Calculated properties

transition-state theory on optB88-vdW//r²SCAN+rVV10 (no better than guessing on published processes) gives the initial uptake of HfCl4 after the inhibitor iodoethane (100 Pa; a layer with a one-molecule gap in each cell wherever it stays) on clean (0001) surface of ruthenium in comparison with amorphous HfO2 bearing 6.7 OH per square nanometer (precursor partial pressure 10 Pa) (remark: r2SCAN+rVV10 missed its lab check on sticking probabilities; first steps on ideal surfaces, not a film's selectivity; one patch of a glass that a learned potential made; this approach missed its lab check on selectivity; uptake on HfO2 may be too high; uptake on Ru(0001) may be too high) a log10 of the Ru(0001)/HfO2 uptake rate ratio at 150 °C of 0.0 and a log10 of the Ru(0001)/HfO2 uptake rate ratio at 250 °C of 0.0.